DFT results

Within RPBE//rev-vdW-DF2, CCCC* → 2 C2* on Ir(111) is found to have an activation barrier from the adsorbed reactant of 1.34 eV.

Within rev-vdW-DF2, HF adsorbed on Si-terminated Mo5Si3(110) is found to have a zero-point energy change on adsorption of 0.02 eV, a net Bader charge on the adsorbate of -0.10 e, a work function change on adsorption (one adsorbate per 1.01 nm²) of 0.56 eV and a highest harmonic wavenumber of the adsorbate of 3511 cm-1.

gaseous SiH2(NCO)⁻ (singlet, anion of: dihydrido(isocyanato)silicon) was studied in ωB97X-D3(BJ), where its Si-H distance (center to ligand) equals 1.535 Å, its Si-N distance equals 1.848 Å, its H-Si-H angle equals 94 degrees and its H-Si-N angle equals 96 degrees.

Within r2SCAN+rVV10 with PBEsol's Born charges and ε∞, (Al, Ta) co-doped rutile TiO2 with 1 Al and 1 Ta on Ti sites in 8 formula units (most stable of the configurations considered, (110) layer coherent with SnO2, sp. gr. Cm, a ≤ b (ideal rutile axes), single domain at 0 K, cell shape and volume fixed) (remark: this method missed its lab check; functionals give different space groups; for one orientation of the dopants; the cell is polar, so this may be a frozen ferroelectric's response; undoped rutile TiO2 comes out much too soft) is found to have a permittivity between fields of ±1 MV/cm (normal to the film) of 75.0, a polarization induced by 1 MV/cm (normal to the film) of 6.55 μC/cm² and an energy density stored at 1 MV/cm (normal to the film) of 3.25 J/cm³.

Within ωB97X-D3(BJ), the product complex of the gas-phase ligand exchange HfCl4 + AlI3 → HfCl3I + AlClI2 (singlet) is found to have a Al-Cl distance (bond that the reaction forms) of 2.18 Å and a Al-Cl Mayer bond order (bond that the reaction forms) of 0.88.

gaseous HfF4(AsH3)⁺ (doublet, in loosely held pieces, cation of: (arsine)tetrafluorohafnium) was studied in ωB97X-D3(BJ), where its zero-point energy equals 0.867 eV.

Within DD-RSH-CAM, a Si substitutional on Hf (Si_Hf) in orthorhombic ordered Hf0.5Zr0.5O2 in #65 (remark: this charge state isn't settled) is found to have a distance from the Si atom to its nearest neighbour, O (charge +4) of 1.59 Å, a displacement of the Si atom from the lattice site (charge +4) of 0.79 Å, a distance from the Si atom to its nearest neighbour, O (charge +3) of 1.61 Å, a displacement of the Si atom from the lattice site (charge +3) of 0.70 Å, a distance from the Si atom to its nearest neighbour, O (charge 0) of 1.84 Å and a displacement of the Si atom from the lattice site (charge 0) of 0.00 Å.

HfCl4 adsorbed on a full inhibitor layer of butylphosphonic acid (bound by BuPO3H2 + OH* → PC4H10O3* + H2O; 5.4 per nm²) on a-Al2O3 with a surface OH coverage of 7.2 per nm² (1.11 nm² supercell) was studied in transition-state theory on optB88-vdW//r2SCAN+rVV10 (remark: not checked against measurements; one patch of a glass that a learned potential made; the reference layer relaxed to a lower form; the slab has a lower form; with estimated vibrations), where its log10 of the rate constant of molecular desorption in s⁻¹ (150 °C) equals 11.2, its log10 of the rate constant of molecular desorption in s⁻¹ (250 °C) equals 12.2 and its log10 of the rate constant of molecular desorption in s⁻¹ (350 °C) equals 12.9.

NCO⁻ formation from gaseous AsH2(NCO) by electron-induced ion-pair dissociation, leaving AsH2⁺ was studied in CCSD(T)//ωB97X-D3(BJ) (remark: not checked against measurements), where its thermochemical threshold energy at 0 K equals 8.94 eV.

The reaction [CHO2]* + Hf(NMe2)4 → NMe2* + [CHO2]Hf(NMe2)3 (Hf(NMe2)4 = tetrakis(dimethylamido)hafnium) at a full inhibitor layer of HCOOH (bound by HCOOH + OH* → CHO2* + H2O; 4.1 per nm²) on a-SiO2 with a surface OH coverage of 4.1 per nm² (1.45 nm² supercell) was studied in optB88-vdW//r2SCAN+rVV10 (remark: not checked against measurements; an unconfirmed saddle; one patch of a glass that a learned potential made; the slab has a lower form), where its transition-state energy (relative to the separated reactants) equals 0.06 eV and its activation barrier (from the adsorbed state) equals 1.13 eV.

Within RPBE//rev-vdW-DF2, the reaction Mo((CH3)3CNH2)(NH2)* → Mo(NH2)* + (CH3)3CNH2* on Mo/N-terminated β-Mo2N(001) (remark: this method puts whole depositions too far uphill) is found to have a reaction energy (each species adsorbed separately) of 0.45 eV.

Within CCSD(T)//ωB97X-D3(BJ), the polar dissociation of an isolated GeF(NH2)3 molecule to Ge(NH2)3⁺ and F⁻ by electron impact (remark: not checked against measurements) is found to have a thermochemical threshold energy at 0 K of 8.39 eV.